| Compound | Case | Theory | Remark | Standard free energy change ΔG° at 25 °C [kJ mol⁻¹] |
|---|---|---|---|---|
| aqueous conversion of [Cu(C2H8N2)2(H2O)2]²⁺ (octahedral, doublet, ligand bound by 4 amine N) to [Cu(C2H8N2)2]²⁺ (square planar, doublet, ligand bound by 4 amine N) | balanced by liquid water; ligand, in any protonation state: ethylenediamine | ωB97M-V/SMD//B3LYP-D4 with no outer waters | not checked against measurements | 4.8 |
| aqueous conversion of [Ru(C7H4O3)(H2O)4]⁺ (octahedral, doublet, ligand bound by 1 carboxyl O and 1 phenolic O) to [Ru(C7H5O3)(OH)(H2O)4]⁺ (octahedral, doublet, ligand bound by 1 carboxyl O, protonated at phenolic O) | balanced by liquid water; ligand, in any protonation state: salicylate | r2SCAN-D4/SMD//B3LYP-D4 with no outer waters | not checked against measurements | 8.4 |
| aqueous conversion of [Co(C3H4N2)(OH)(H2O)4]²⁺ (octahedral, singlet, ligand bound by 1 ring N, protonated at ring N) to [Co(C3H3N2)(H2O)5]²⁺ (octahedral, quintet, ligand bound by 1 ring N) | balanced by liquid water; ligand, in any protonation state: pyrazole | r2SCAN-D4/SMD//B3LYP-D4 with no outer waters | not checked against measurements | 65.8 |
| aqueous conversion of [Si(C2H4NO2)(OH)3] (trigonal bipyramidal, singlet, ligand bound by 1 O on N and 1 carbonyl O, protonated at amide N) to [Si(C2H4NO2)(OH)3] (tetrahedral, singlet, ligand bound by 1 O on N, protonated at amide N) | ligand, in any protonation state: acetohydroxamate | ωB97M-V/SMD//B3LYP-D4 with no outer waters | not checked against measurements | 6.9 |
| the aqueous conversion of [In(C3H6NO3)(H2O)4]²⁺ (octahedral, singlet, ligand bound by 1 amine N and 1 carboxyl O, protonated at alcohol O) to [In(C3H7NO3)(OH)(H2O)4]²⁺ (octahedral, singlet, ligand bound by 1 carboxyl O, protonated at alcohol O and amine N) | balanced by liquid water; ligand, in any protonation state: L-serinate | ωB97M-V/SMD//B3LYP-D4 with no outer waters | not checked against measurements | 12.0 |
| the aqueous conversion of [Bi(C6H4O2)(H2O)3]⁺ (roughly square pyramidal, singlet, ligand bound by 2 phenolic O) to [Bi(C6H4O2)(H2O)5]⁺ (pentagonal bipyramidal, singlet, ligand bound by 2 phenolic O) | balanced by liquid water; ligand, in any protonation state: catecholate | LC-ωPBE-D3(BJ)/SMD//B3LYP-D4 with no outer waters | not checked against measurements | 12.5 |
| aqueous conversion of [Sn(C3H4N2)(H2O)3]²⁺ (distorted seesaw, singlet, ligand bound by 1 ring N, protonated at ring N) to [Sn(C3H4N2)(H2O)5]²⁺ (pentagonal pyramidal, singlet, ligand bound by 1 ring N, protonated at ring N) | balanced by liquid water; ligand, in any protonation state: imidazole | ωB97M-V/SMD//B3LYP-D4 with no outer waters | not checked against measurements | 15.8 |
| aqueous conversion of [Sb(C6H6O7)(OH)] (distorted seesaw, singlet, ligand bound by 1 alcohol O and 2 carboxyl O, protonated at carboxyl O ×2) to [Sb(C6H6O7)(OH)(H2O)] (seesaw, singlet, ligand bound by 1 alcohol O and 1 carboxyl O, protonated at carboxyl O ×2) | balanced by liquid water; ligand, in any protonation state: citrate | ωB97M-V/SMD//B3LYP-D4 with no outer waters | not checked against measurements | 14.8 |